DFT results

YPd₅Ge [P4/mmm] was studied in r²SCAN, where its colour CIELAB (L*) equals 80, its colour CIELAB (a*) equals -2, its colour CIELAB (b*) equals 0.00 and its colour CIELAB (C*) equals 2.
CuNbS₃ [Cmcm] was studied in r²SCAN, where its colour CIELAB (L*) equals 72, its colour CIELAB (a*) equals -1, its colour CIELAB (b*) equals -1 and its colour CIELAB (C*) equals 1.
Within r2SCAN+rVV10, Ca8As5Se [I-4] is found to have a colour CIELAB (L*) of 59, a colour CIELAB (a*) of -3, a colour CIELAB (b*) of -13 and a colour CIELAB (C*) of 13.
ZrMn2Si2 [I4/mmm] was studied in r²SCAN, where its colour CIELAB (L*) equals 77, its colour CIELAB (a*) equals 0.00, its colour CIELAB (b*) equals 7 and its colour CIELAB (C*) equals 7.
Nb₂PtSe₄S₂ [C2/m] was studied in r2SCAN+rVV10, where its colour CIELAB (L*) equals 66, its colour CIELAB (a*) equals 1, its colour CIELAB (b*) equals -2 and its colour CIELAB (C*) equals 2.
Ti₄MnCo [P4/mmm] was studied in r²SCAN, where its colour CIELAB (L*) equals 79, its colour CIELAB (a*) equals -1, its colour CIELAB (b*) equals 4 and its colour CIELAB (C*) equals 4.
Within r²SCAN, TaMo₁₀ [C2/m] is found to have a colour CIELAB (L*) of 81, a colour CIELAB (a*) of 1, a colour CIELAB (b*) of 0.00 and a colour CIELAB (C*) of 1.